- gas-phase reaction [Sc(OH)3]2 → 2 Sc(OH)3: a collision-limit estimate on PBE0-D3(BJ) (remark: not checked against measurements) log10 of the upper-bound first-order rate constant (s⁻¹) in the high-pressure limit at 200 °C -9.8, log10 of the upper-bound first-order rate constant (s⁻¹) in the high-pressure limit at 300 °C -4.8, log10 of the upper-bound first-order rate constant (s⁻¹) in the high-pressure limit at 400 °C -1.3
- beta-Si3N4, C substitutional on N complexed with an interstitial O atom, charge +2, spin 1/2, on the N site with 3 Si at a mean 1.73 Å, about C1 symmetry, nucleus: N with 1 C at 1.46 Å and 3 Si at 1.92 to 1.94 Å, 1.46 Å from the atom with the most spin: PBEsol on HSE06 geometries ¹⁴N Fermi contact hyperfine constant -2.45 MHz, ¹⁴N anisotropic hyperfine constant b (A∥ = a + 2b) 2.35 MHz, ¹⁴N quadrupole coupling constant e²qQ/h 1.93 MHz, N↑ − N↓ in the atom's Voronoi cell 0.048 electrons
- amorphous In-Ga-Zn oxide (In:Ga:Zn = 2:3:1), Ga atom (bonded to 4 O; 3.13 Å from the defect) at an O vacancy holding one H (charge +1; as H on metal; the missing O was bonded to 1 In and 2 Ga; nearest metals Ga at 1.7 Å, In at 2.0 Å, Ga at 2.8 Å, Ga at 2.9 Å and Ga at 3.3 Å): LAK on r2SCAN geometries (remark: such values missed their lab check; a learned potential made the glass) ⁷¹Ga quadrupolar coupling constant C_Q -22.4 MHz
- aqueous [Co(H2O)6]³⁺, octahedral, singlet: B3LYP-D4/C-PCM with 12 explicit outer waters mean Co–O(H2O) bond length 1.920 angstrom, average number of HBs donated to the outer solvating waters 12, average number of solute–outer water hydrogen bonds with the solute as acceptor 1
- ZrO2 in the polar orthorhombic Pca2_1 phase, clamped to the polar phase's (001) plane at +2% biaxial strain, in its own lowest orientation: r2SCAN (remark: not checked against measurements) short lattice constant of the pseudocubic cell 5.015 angstrom, length of the middle pseudocubic axis 5.173 angstrom, maximum pseudocubic lattice parameter 5.392 angstrom
- Ca2 Mg1 Pd2 (space group Immm): r2SCAN (remark: not checked against measurements) squared Drude plasma frequency (ħω_p)² along a 30.1 eV², squared Drude plasma frequency (ħω_p)² along b 27.6 eV², square of the intraband plasma energy along the c axis 21.2 eV²
- gaseous CoCp(CO)(NH3)⁺, doublet, cation of: ammine(carbonyl)(cyclopentadienyl)cobalt: ωB97M-V//ωB97X-D3(BJ) electronic energy of the quartet relative to the doublet 0.47 eV
- underdense amorphous InGaZnO4 of density 4.75 g/cm³, O atom (bonded to 2 In and 1 Ga; 3.39 Å from the defect) at an O vacancy holding one H (charge -1; as H on metal; the missing O was bonded to 2 In and 1 Ga; nearest metals Ga at 1.7 Å, In at 2.6 Å, Ga at 3.2 Å, Zn at 3.3 Å and In at 3.5 Å): LAK on r2SCAN geometries (remark: such values missed their lab check; a learned potential made the glass; it may ionize in a larger cell; metals trap two of the electrons, and in HSE06 such forms are almost never as stable as charge +1; the sign means little, as η is near 1) C_Q(¹⁷O) 4.63 MHz
- near-interface O vacancy in a-Al2O3/β-Ga2O3(-201), 1.9 Å into the amorphous Al2O3 from interface 2, at a site bonded to 3 Al, Fermi level at the VBM of β-Ga2O3, against O2 molecules: HISS (remark: one site in one model; a lower structure may be missing; not checked against measurements) E_f (q = +2) -3.65 eV
- O-deficient site (V_O) with added H close to the a-Al2O3/a-InGa3Zn2O8 interface, 1.2 Å into the amorphous Al2O3 from interface 1: TASK (remark: one site in one model; one charge is only metastable; the same calculation in HSE06 missed its lab check) (+1/0) charge transition level above the a-InGa3Zn2O8 VBM 4.15 eV, (+1/-1) charge transition level above the a-InGa3Zn2O8 VBM 3.50 eV, (0/-1) charge transition level above the a-InGa3Zn2O8 VBM 2.84 eV
- the aqueous conversion of [Cu(C4H3O6)(H2O)3]⁻ (square pyramidal, doublet, ligand bound by 1 alcohol O and 1 carboxyl O, protonated at alcohol O) to [Cu(C4H4O6)(OH)(H2O)]⁻ (square pyramidal, doublet, ligand bound by 1 alcohol OH and 2 carboxyl O, protonated at alcohol O and coordinated alcohol O), balanced by liquid water; ligand, in any protonation state: L-tartrate: PBE0-D3(BJ)/SMD//B3LYP-D4 with no outer waters (remark: not checked against measurements) standard-state Gibbs free energy change (25 °C) -3.6 kJ/mol
- RuO4 on non-crystalline SiO2 with 2.1 O–SiMe3 and 2.1 OH per nm², coverage 0.69 per nm², intact: RPBE-D3//r2SCAN+rVV10 (remark: not checked against measurements; distant slab atoms move, so it may depend on the cell's size; one small patch, and a learned potential made the glass; the surface is metastable, as it has a lower form; at best metastable, as a reacted form is lower in r2SCAN+rVV10) energy of adsorption, negative when adsorption is favorable -0.52 eV
- H at an interstitial site in amorphous In-Ga oxide (In:Ga = 2:1 at. ratio), charge +1, as a hydroxyl whose O is bonded to In at 2.10 Å, In at 2.12 Å, with the next O 1.83 Å from H: r2SCAN (remark: a learned potential made the glass; this method's wavenumbers just missed their lab check) harmonic ν(O-H) 3386 1/cm, bond length d(O-H) 0.982 angstrom, Bader charge of the hydrogen atom 0.60 e
- Ta((CH3)3CN) adsorbed on Si-terminated TaSi2(10-12): rev-vdW-DF2 nearest-neighbour Ta_ads–Si_surf distance 2.47 angstrom, shortest bond from adsorbate Ta to surface Ta 3.03 angstrom, nearest-neighbour N_ads–Si_surf distance 1.77 angstrom, nearest-neighbour N_ads–Ta_surf distance 2.34 angstrom, maximum C-C bond length within the adsorbate 1.54 angstrom, Ta–C bond distance in the adsorbate 2.59 angstrom
- the intermediate in the aqueous oxidation of the Si-Si bond of SiH(OH)-SiH2 in the ring SiH(OH)(SiH2)3 (a cluster model of amorphous silicon) by peracetic acid, 3 further explicit waters, etchant at 1 mol/L, multistep oxidation; at this point: adduct: B3LYP-D4/C-PCM Si(central)–Si(leaving) bond length 2.387 angstrom
- ZnTe (space group F-43m), interstitial P, with the pure elements as reservoirs: r2SCAN+rVV10 with HSE06 band edges (remark: a lower state may be missing; not checked against measurements) formation energy (EF = Eg/2) 2.90 eV, most stable charge state with the Fermi level at midgap -1 e
- reaction CH2CO* + O* → CHCO* + OH* on the W(110) surface: RPBE//rev-vdW-DF2 ETS − EIS, with the reactants adsorbed separately as the initial state 1.54 eV
- Mo (space group Im-3m), step along [0-11] (that of faces tilted towards (100)) on the (211) surface, unreconstructed, one layer high, from the vicinal (311) surface with terraces 7.2 Å wide: r2SCAN+rVV10 on rescaled PBEsol geometries (remark: this method missed its lab check; depends on the convention for the terraces' area, here their perpendicular projection) step energy per repeat unit along the edge 475 meV, formation energy per unit length of step edge 106.6 meV/Å
- gas-phase dissociation AlEt → Al + C2H5: ωB97M-V//ωB97X-D3(BJ) (remark: not checked against measurements) BDE(0 K) 2.82 eV
- gas-phase TaI5 + Al(C2H5)3 ligand-exchange product complex before dissociation into Ta(C2H5)I4 and Al(C2H5)2I, singlet: ωB97X-D3(BJ) ΔS with respect to the free reactants at 298 K and 1 bar -195.7 J/(mol K), additional inter-reactant I–Al bond distance 2.64 angstrom, Mayer bond order of the additional I–Al bond between the two reactants 0.61, total Hirshfeld charge of the reactant 1 fragment 0.17 e
- P63mc 4H-SiC with 2.08% N occupancy of the C sublattice (1.0×10²¹ cm⁻³), periodic array of neutral dopants, site beside 4 Si (quasi-cubic), at the undoped r2SCAN lattice, site symmetry 3m, no spin-orbit coupling: LAK on r2SCAN geometries (remark: not checked against measurements; another form is close in energy, and other methods may prefer it) height of the Fermi level above the conduction band bottom 0.343 eV
- amorphous Al2O3 with 7.2 OH per nm², reaction [C4H7O2]* + Mo(CO)6 → [C4H7O2]Mo(CO)5* + CO at a full inhibitor layer of butanoic acid (bound by nPrCOOH + OH* → C4H7O2* + H2O; 4.5 per nm²), less one molecule per cell,, 1.11 nm² cell, gas at 10 Pa: transition-state theory on ωB97M-V//r2SCAN+rVV10 (remark: not checked against measurements; an unconfirmed saddle; one patch of a glass that a learned potential made; the reference layer relaxed to a lower form; the slab has a lower form; with estimated vibrations) Arrhenius activation energy of the reaction from the adsorbed state at 250 °C 1.58 eV, log10(k/s⁻¹) from the adsorbed state at 250 °C -3.7, log kb (base 10, backward reaction, s⁻¹) at 250 °C 8.4, base-10 logarithm of the reactive sticking coefficient, 250 °C -11.9
- As1 In1, B substitutional on As, charge -2, no free-carrier scattering, 1e20 defects/cm³, 300 K, relaxation-time approximation: r2SCAN + T-matrix and Boltzmann transport (remark: this method missed its lab check on dopants that give free carriers; the defect's scattering is probably a little low; the host's gap nearly or wholly closes in this functional) upper cutoff frequency for 50% of the cumulative phonon thermal conductivity 0.98 THz, phonon mean-free-path threshold below which 50% of heat conduction occurs 390 nm
- gas-phase dissociative ionization e⁻ + SiMe3I → SiMe2I⁺ + CH3 + 2 e⁻: r2SCAN-D4//ωB97X-D3(BJ) (remark: not checked against measurements) minimum energy thermochemically required for the reaction at 0 K 10.26 eV